DFT results

r²SCAN+rVV10 predicts that La6BiSb3As2 (C2/m) has a plasma frequency of 0.94 eV, a rms Fermi velocity of 3.95 ×10⁵ m/s and a resistivity times mean free path of 230 ×10⁻¹⁶ Ω m². r2SCAN gives NiTi6N3 (P21/m) a plasma frequency of 2.27 eV, a rms Fermi velocity of 2.16 ×10⁵ m/s, a resistivity times mean free path of 22.4 ×10⁻¹⁶ Ω m², a lowest plasma frequency of 1.53 eV, a highest plasma frequency of 2.95 eV and a resistivity times mean free path along best axis of 13.7 ×10⁻¹⁶ Ω m². r2SCAN predicts that Ti8C3P2N3 (P-3m1) has a plasma frequency of 2.56 eV, a rms Fermi velocity of 3.08 ×10⁵ m/s, a resistivity times mean free path of 25.1 ×10⁻¹⁶ Ω m², a lowest plasma frequency of 2.08 eV, a highest plasma frequency of 2.77 eV and a resistivity times mean free path along best axis of 21.3 ×10⁻¹⁶ Ω m². r2SCAN gives LaRhN3 (Cmmm) a plasma frequency of 2.59 eV, a rms Fermi velocity of 4.33 ×10⁵ m/s, a resistivity times mean free path of 34.7 ×10⁻¹⁶ Ω m², a lowest plasma frequency of 2.08 eV, a highest plasma frequency of 3.34 eV and a resistivity times mean free path along best axis of 25.3 ×10⁻¹⁶ Ω m². r2SCAN predicts that cobalt monophosphide (Cmc21) has a plasma frequency of 1.60 eV, a rms Fermi velocity of 1.64 ×10⁵ m/s, a resistivity times mean free path of 33.7 ×10⁻¹⁶ Ω m², a lowest plasma frequency of 1.19 eV, a highest plasma frequency of 1.89 eV and a resistivity times mean free path along best axis of 24.7 ×10⁻¹⁶ Ω m². r2SCAN predicts that YAgIn6 (Cmmm) has a plasma frequency of 5.51 eV, a rms Fermi velocity of 7.74 ×10⁵ m/s, a resistivity times mean free path of 13.7 ×10⁻¹⁶ Ω m², a lowest plasma frequency of 4.98 eV, a highest plasma frequency of 5.79 eV and a resistivity times mean free path along best axis of 12.5 ×10⁻¹⁶ Ω m². r2SCAN predicts that Heusler Co2TaAl has a plasma frequency of 3.23 eV, a rms Fermi velocity of 5.16 ×10⁵ m/s, a resistivity times mean free path of 24.9 ×10⁻¹⁶ Ω m² and a spin polarisation of current of 100 %. r2SCAN gives YPt2Si (Pnma) a plasma frequency of 2.81 eV, a rms Fermi velocity of 3.72 ×10⁵ m/s, a resistivity times mean free path of 24.8 ×10⁻¹⁶ Ω m², a lowest plasma frequency of 2.29 eV, a highest plasma frequency of 3.07 eV and a resistivity times mean free path along best axis of 21.1 ×10⁻¹⁶ Ω m². r2SCAN gives RuPtGaAl (F-43m) a plasma frequency of 4.59 eV, a rms Fermi velocity of 5.83 ×10⁵ m/s and a resistivity times mean free path of 17.9 ×10⁻¹⁶ Ω m². r2SCAN gives Cu2SnGeAs4 (I-4) a plasma frequency of 3.97 eV, a rms Fermi velocity of 4.88 ×10⁵ m/s, a resistivity times mean free path of 17.6 ×10⁻¹⁶ Ω m², a lowest plasma frequency of 3.91 eV, a highest plasma frequency of 4.09 eV and a resistivity times mean free path along best axis of 17.3 ×10⁻¹⁶ Ω m². r2SCAN gives BaZn2In2 (I4/mmm) a plasma frequency of 5.51 eV, a rms Fermi velocity of 8.36 ×10⁵ m/s, a resistivity times mean free path of 14.1 ×10⁻¹⁶ Ω m², a lowest plasma frequency of 4.73 eV, a highest plasma frequency of 5.86 eV and a resistivity times mean free path along best axis of 12.6 ×10⁻¹⁶ Ω m². r2SCAN gives ZrAlSb2 (Amm2) a plasma frequency of 4.24 eV, a rms Fermi velocity of 7.66 ×10⁵ m/s, a resistivity times mean free path of 23.3 ×10⁻¹⁶ Ω m², a lowest plasma frequency of 1.74 eV, a highest plasma frequency of 5.31 eV and a resistivity times mean free path along best axis of 16.1 ×10⁻¹⁶ Ω m².